Calculated properties

With r2SCAN+rVV10, we obtain for Cs2OsBrCl5 (I4mm) a mean Bader basin volume (Cs) of 35.0 Å³, a mean Bader basin volume (Os) of 14.0 Å³, a mean Bader basin volume (Br) of 33.4 Å³ and a mean Bader basin volume (Cl) of 29.5 Å³.
Calculations on C6H4Cl2CoN2 (Pnma) with r2SCAN+rVV10 yield a mean spins with what they induce (Co) of 3 μB.
With r2SCAN + SOC, we obtain for Zr8Fe3Cu (C222) a magnetic anisotropy constant of 0.082 MJ/m³, a magnetic anisotropy energy of 0.039 meV per magnetic atom, a magnetic anisotropy field of 0.95 T, a magnetic hardness parameter of 1.48 and a bound on the energy product of 9 kJ/m³.
With r2SCAN + SOC, we obtain for Ni3Cu (I4/mmm) a magnetic anisotropy constant of -0.54 MJ/m³ and a magnetic anisotropy energy of -0.048 meV per magnetic atom.
Calculations on KZnB3O6 (P-1) (calculated at 300 K) with DFT (r2SCAN) yield a lattice thermal conductivity within one 100 nm grain (a) of 2.2 W/(m K), a lattice thermal conductivity within one 100 nm grain (b) of 2.3 W/(m K) and a lattice thermal conductivity within one 100 nm grain (c) of 2.5 W/(m K).
With DFT (r2SCAN), we obtain for ordered Hf0.5Zr0.5Fe (P4/mmm) a magnon bandwidth of 388 meV and a fastest magnon speed of 74 km/s.
Calculations on KHgAsSe3 (P2_1/m) with r2SCAN+rVV10 yield a quadrupole coupling size (Hg) of 176 MHz and a highest NQR line (Hg) of 95.3 MHz.
With DFT (r2SCAN), we obtain for the 197Au Mössbauer spectrum of Zr3Rh2AuZn3 (P-62m) a quadrupole splitting (Au) of 2.25 mm/s, a field gradient Vzz (Au) of 21.2 ×10²¹ V/m² and a field gradient's asymmetry (Au) of 0.00.
With r2SCAN + SOC, we obtain for MnN (P63/mmc) an orbital moments (spins along a, Mn) of -0.005 μB and an orbital moments (spins along [120], Mn) of -0.004 μB.
Calculations on Ca2PtAu (Amm2) with DFT (r2SCAN) yield a field gradient Vzz (Pt) of 9.11 ×10²¹ V/m², a field gradient's asymmetry (Pt) of 0.76, a field gradient Vzz (Au) of 16.8 ×10²¹ V/m², a field gradient's asymmetry (Au) of 0.73, a quadrupole coupling size (Au) of 222 MHz and a highest NQR line (Au) of 121 MHz.
Calculations on Ti2CrPtN (P4/mmm) with r2SCAN + SOC yield a magnetic anisotropy constant of 0.37 MJ/m³ and a magnetic anisotropy energy of 0.15 meV per magnetic atom.
Calculations on W2CrFe3 (R-3m) with r2SCAN + SOC yield a magnetic anisotropy constant of -10.4 MJ/m³ and a magnetic anisotropy energy of -1.6 meV per magnetic atom.
Calculations on Sr4MgAg (P2_1/m) with DFT (r2SCAN) yield a states at the Fermi level per eV per atom of its element (Sr 4d) of 0.85 and a states at the Fermi level per eV per atom of its element (Ag 4d) of 0.024.
With DD-RSH-CAM, we obtain for a Sb substitutional on Ge (Sb_Ge) in Al2Ge2O7 (C2/c) (remark: further charges may be stable) a transition level above valence band (+1/-1) of 5.59 eV and a transition level below conduction band (+1/-1) of 2.35 eV.
With r2SCAN with HSE06 band edges, we obtain for a Co substitutional on Hf (Co_Hf) in HfO2 (hafnium dioxide) (Pca2_1) a transition level above valence band (0/-1) of 1.51 eV, a transition level below conduction band (0/-1) of 4.57 eV, a transition level above valence band (-1/-2) of 2.39 eV, a transition level below conduction band (-1/-2) of 3.70 eV, a transition level above valence band (-2/-3) of 5.12 eV and a transition level below conduction band (-2/-3) of 0.96 eV.
With DFT (r2SCAN), we obtain for Ca6PtAg5 (Cmmm) a field gradient Vzz (Pt) of 1.94 ×10²¹ V/m² and a field gradient's asymmetry (Pt) of 0.36.
Calculations on cubic PbSe (100) with a rhombohedral AlF3 (01-12) overlayer with r2SCAN+rVV10 with HSE06 band edges (remark: this method missed its lab check) yield a conduction offset (film less substrate) of 1.39 eV.
Calculations on the 193Ir Mössbauer spectrum of SrIrInGa (R3m) with DFT (r2SCAN) yield a quadrupole splitting (Ir) of 3.43 mm/s, a field gradient Vzz (Ir) of 22.2 ×10²¹ V/m² and a field gradient's asymmetry (Ir) of 0.00.
With DFT (r2SCAN), we obtain for Pd4AuSn (C2/m) a field gradient Vzz (Au) of 12.1 ×10²¹ V/m², a field gradient's asymmetry (Au) of 0.16, a quadrupole coupling size (Au) of 160 MHz and a highest NQR line (Au) of 80.3 MHz.
With r2SCAN + SOC, we obtain for holes in NaAlP2O7 (sodium aluminium diphosphate) (P2_1/c) a highest power factor over relaxation time (600 K) of 13 ×10¹⁰ W/(m K² s) and a highest power factor over relaxation time (900 K) of 14 ×10¹⁰ W/(m K² s).
Calculations on the 193Ir Mössbauer spectrum of Sr3Ir4Ga4 (I-43m) with DFT (r2SCAN) yield a quadrupole splitting (Ir) of -2.48 mm/s, a field gradient Vzz (Ir) of -16.1 ×10²¹ V/m² and a field gradient's asymmetry (Ir) of 0.00.
With r2SCAN with HSE06 band edges, we obtain for interstitial N in Ge3N4 (P31c) (in equilibrium with the phases into which the crystal would decompose) (remark: further charges may be stable) a formation energy with Fermi level at valence band top (charge +3) of 0.15 eV and a formation energy with Fermi level at valence band top (charge +2) of 1.29 eV.
Calculations on Rh4B3 (R-3m) with DFT (r2SCAN) yield a lowest plasmon of 13.14 eV and a width of hyperbolic range of 0.00 eV.
With r2SCAN + SOC, we obtain for YCr4Al8 (I4/mmm) an orbital moments (spins along c, Cr) of -0.005 μB and an orbital moments (spins along a, Cr) of -0.008 μB.
With HSE06 + SOC, we obtain for holes in YInF6 (Fm-3m) a highest power factor over relaxation time (300 K) of 31 ×10¹⁰ W/(m K² s), a highest power factor over relaxation time (600 K) of 43 ×10¹⁰ W/(m K² s) and a highest power factor over relaxation time (900 K) of 50 ×10¹⁰ W/(m K² s).
With hybrid DFT (HSE06), we obtain for an O vacancy (V_O) in tetragonal lanthanum orthoniobate a transition level below conduction band (-1/-2) of 0.52 eV.
With r2SCAN+rVV10, we obtain for BaHgSbH (P3m1) a quadrupole coupling size (Hg) of 61.8 MHz and a highest NQR line (Hg) of 30.9 MHz.
Calculations on Ba2CaB6O12 (R-3c) (calculated at 300 K) with DFT (r2SCAN) yield a median free path (heat carriers) of 29 nm and a median lifetime (heat carriers) of 7.1 ps.
Calculations on LaPt2Zn3 (P6/mmm) with DFT (r2SCAN) yield a field gradient Vzz (Pt) of 0.65 ×10²¹ V/m² and a field gradient's asymmetry (Pt) of 0.00.
Calculations on an interstitial H atom (H_i) in double perovskite Ba2InSbO6 (in the growth environment that most promotes this defect) with r2SCAN with HSE06 band edges yield a formation energy with Fermi level in mid gap of -0.12 eV.
Calculations on the 197Au Mössbauer spectrum of Ag4Au2Ga (Cmmm) with DFT (r2SCAN) yield a quadrupole splitting (Au) of -0.40 mm/s, a field gradient Vzz (Au) of -3.66 ×10²¹ V/m² and a field gradient's asymmetry (Au) of 0.34.
With r2SCAN+rVV10 with HSE06 band edges, we obtain for a bilayer with BiITe on top of ZrSSe (remark: this method failed a lab check: barrier for holes) a hole barrier from the lower sheet into the upper of -0.538 eV.